Computed values

Calculations on an In atom (neighbours O at 2.05, 2.07, 2.08, 2.13 and 2.24 Å; nearest metal Ga at 3.09 Å) in amorphous oxide with a metal composition of In:Ga:Zn = 3:1:1 (pristine, quenched model 8) with LAK ΔSCF on r2SCAN geometries (remark: not checked against measurements; a learned potential made the glass) yield an indium 3d core-level binding energy minus its mean value in the film without defects of -0.06 eV.
With transition-state theory on rev-vdW-DF2//r2SCAN+rVV10, we obtain for the etch step (*N)2(*NH)Si(CH3) + HF(g) + H2O(g) → (*N)2(*NH)SiF + CH4(g) + H2O(g) (HF replacing CH3, with H2O as the proton's relay) on β-Si3N4(0001) with NH2 and NH coverages of 6.0 and 6.0 nm⁻² (cell area 1.50 nm²) (remark: r2SCAN+rVV10 missed its lab check on barriers; a proton is already shared or passed in the adsorbed state) a log10 of the rate constant in s⁻¹ for reaction from the adsorbed state at 25 °C of -18.8, a log10 of the rate constant in s⁻¹ for reaction from the adsorbed state at 250 °C of -5.5 and a log10 of the rate constant in s⁻¹ for reaction from the adsorbed state at 600 °C of 1.7.
With r2SCAN+rVV10, we obtain for a shorted capacitor of tetragonal (P42/nmc) HfO2 (100) between O-ended RuO2(100) electrodes (8 cation planes thick, clamped to the polar phase's lattice, pseudocubic indices, fourfold axis in the plane along the polar phase's long axis, rutile RuO2 strained to fit the film, abrupt single-domain model) (remark: not checked against measurements; the film's middle turned polar; an electrode reconstructed) a polarisation perpendicular to the film for its central atomic structure at E = 0, relative to Fm-3m fluorite of 0.5 μC/cm², an electric displacement field (D) at the film midplane of 0.7 μC/cm² and a perpendicular strain ε_⊥ at the centre of the film, measured from bulk with the same in-plane lattice of -0.3 %.
With HSE06 on r2SCAN geometries, we obtain for an extra tin atom in H-free silicon oxycarbide glass containing 9% C (total charge 0, sample mean over the set of cells) (remark: not checked against measurements; the glass is a bond-switching model; a lower path may be missing) an E_m (10 Å, from lowest-energy site) of 3.38 eV.
Calculations on the aqueous reaction CH3C(O)OOH + SiF3(SiH(SiH3)2) → CH3COOH + SiF3(OSiH(SiH3)2) (undissociated molecules at 1 mol/L in pure water, no explicit solvent) with DLPNO-CCSD(T)/CBS//B3LYP-D4 plus ωB97M-V/SMD solvation (remark: checked against only a few measurements) yield a Gibbs free energy of reaction at 25 °C of -524.2 kJ mol⁻¹.
Calculations on an As dangling bond (backed by two Ga) with added NH2 near the interface of Al2O3 on As-terminated GaAs(001) (0.7 Å deep in GaAs, interface 1, top As-terminated GaAs(001)/Al2O3 interface) with HSE06 hybrid DFT (remark: one site in one model; the passivant also bonds to other atoms) yield a net spin magnetic moment in charge state 0 of 0.00 μ_B.
Calculations on an O atom (bonded to 4 In at 2.12 to 2.38 Å) in glassy In2O3 (pristine, quenched model 5) with r2SCAN meta-GGA (remark: such values missed their lab check; a learned potential made the glass) yield a C_Q (e²qQ/h) of ¹⁷O of -1.97 MHz and an asymmetry parameter η of the electric field gradient tensor of 0.70.
Calculations on the band of the torsion of OH bonded to Hf (the higher in wavenumber of 2 such; one mode per cell) at the reacting site after the step O-Hf(C5H5)(NMe2)(OH)* + H2O → O-Hf(C5H5)(OH)2* + HNMe2 (earlier: HfCp(NMe2)3 binds at O-H and loses NMe2 as HNMe2, then H2O replaces the grafted group's NMe2 with OH, releasing HNMe2) on Q³ α-cristobalite SiO2(101) surface (4.9 SiOH nm⁻²) (1.6 nm² surface cell) with DFT (PBEsol) (remark: not checked against measurements; the product may have lower forms; less sure, as it couples to atoms that were held; rough, from few k-points) yield an absolute IR intensity A per cell (E ∥ surface, both directions summed) of 49 km/mol.
Calculations on the hydrogen interstitial adjacent to an aluminum atom occupying a germanium lattice site in α-quartz GeO2 (charge +1, spin 1/2, about C1 symmetry, nucleus: H with 1 O at 0.99 Å, part of the defect, 3.78 Å from the atom with the most spin) with HSE06 hybrid DFT (remark: HSE06, which gave the structure, may spread the hole too far) yield an isotropic ¹H HFCC a_iso of -0.25 MHz, a ¹H anisotropic hyperfine constant b (A∥ = a + 2b) of 1.16 MHz and a ∫(ρ↑ − ρ↓) dV over the atom's Voronoi cell of 0.000 electrons.
With LC-ωPBE-D3(BJ)/SMD//B3LYP-D4, we obtain for the Si–Br bond-breaking reaction of Si(SiH3)3–Br, a cluster model for Si following halogen-based etching, with OH⁻(aq) (with 6 extra water molecules treated explicitly, 1 mol L⁻¹ etchant, direct pathway involving no adduct) (remark: this method missed its lab check) a Gibbs free energy of association of the separated reactants into the reactant complex at 25 °C of 28.0 kJ mol⁻¹ and a Gibbs free energy of the product complex relative to the separated reactants at 25 °C of -78.2 kJ mol⁻¹.
With r2SCAN-D4//ωB97X-D3(BJ), we obtain for the gas-phase dissociative electron attachment e⁻ + In(OH)(Me-amd)2 → In(OH)(Me-amd)⁻ + Me-amd (Me-amd: N,N'-dimethylacetamidinato) (remark: not checked against measurements) a 0 K thermochemical threshold energy of 1.32 eV.
With BEEF-vdW on rev-vdW-DF2 geometries, we obtain for an ordered monolayer of the carboxylic acid C8H8O2 (R-COOH → RCOO* + ½ H2, R = benzyl) on pristine Ta(110) (grafting density 4.35 molecules/nm², 2 per simulation cell) (remark: this kind of calculation missed its lab check; such changes were mostly too negative; a carboxylate has bent over, and binds through its carbon too) an overlayer-induced change in work function ΔW of -1.30 eV.